Computed values

| Formula | Symmetry | System | Functional | Remark | Result |
|---|---|---|---|---|---|
| Y3CoTe(010) surface | #11 | film thickness 3.9 Å | DFT (PBEsol) | - | mean distance to the nearest neighbour 2.533 Å; distance between the film's outermost nuclei 2.724 Å; shortest distance between two atoms 2.171 Å |
| Sc2InN(001) surface | #63 | film thickness 6.7 Å | r2SCAN meta-GGA | - | mean distance to the nearest neighbour 2.384 Å; distance between the film's outermost nuclei 5.103 Å; shortest distance between two atoms 2.168 Å |
| ordered InTe0.625Se0.125S0.25 | - | two-dimensional structure | r2SCAN meta-GGA | - | mean distance to the nearest neighbour 2.684 Å; height between the outermost atoms 5.710 Å; lattice constant a 8.376 Å; lattice constant b 14.46 Å; mean distance from Se to its 3 nearest neighbours 2.659 Å; mean distance from Te to its 3 nearest neighbours 2.836 Å |
| CaY3 | P63/mmc | (0001) surface, 11.4 Å film | r2SCAN meta-GGA | - | mean distance to the nearest neighbour 3.563 Å; distance between the film's outermost nuclei 8.953 Å; shortest distance between two atoms 3.535 Å |
| LiFePb2O6(001) surface | #15 | film thickness 8.5 Å | r2SCAN meta-GGA | not the ground state | mean distance to the nearest neighbour 1.924 Å; distance between the film's outermost nuclei 7.201 Å; shortest distance between two atoms 1.756 Å |
| Ni4GeSi | Pmn21 | (100) surface, 3.7 Å film | DFT (PBEsol) | - | mean distance to the nearest neighbour 2.359 Å; distance between the film's outermost nuclei 2.405 Å; shortest distance between two atoms 2.291 Å |
| Si3C(11-20) surface | #187 | film thickness 8.5 Å | r2SCAN meta-GGA | - | mean distance to the nearest neighbour 2.024 Å; distance between the film's outermost nuclei 8.383 Å; shortest distance between two atoms 1.369 Å |
| CsTl4I5 | Immm | (001) surface, 12.5 Å film | r2SCAN meta-GGA | - | mean distance to the nearest neighbour 3.423 Å; distance between the film's outermost nuclei 10.28 Å; shortest distance between two atoms 3.350 Å |
| RbTlI2(11-20) surface | #160 | film thickness 14.7 Å | HSE06 hybrid DFT | - | mean distance to the nearest neighbour 3.458 Å; distance between the film's outermost nuclei 12.52 Å; shortest distance between two atoms 3.337 Å |
| LaPtGa3(100) surface | #107 | film thickness 4.3 Å | r2SCAN meta-GGA | - | mean distance to the nearest neighbour 2.645 Å; distance between the film's outermost nuclei 2.799 Å; shortest distance between two atoms 2.526 Å |
| IrAuSn4 | - | (101) thin film, t_film ≈ 11 Å, surface ∥ parent {111}_cubic, outermost Sn → Ge | DFT (PBEsol) | - | mean distance to the nearest neighbour 2.689 Å; height between the outermost atoms 9.016 Å; distance from a replaced site to the nearest atom of the rest of the film 2.544 Å |
| Co5Pt4Ni4(110) surface | #87 | film thickness 13.0 Å | r2SCAN meta-GGA | - | mean distance to the nearest neighbour 2.472 Å; distance between the film's outermost nuclei 12.31 Å; shortest distance between two atoms 2.406 Å |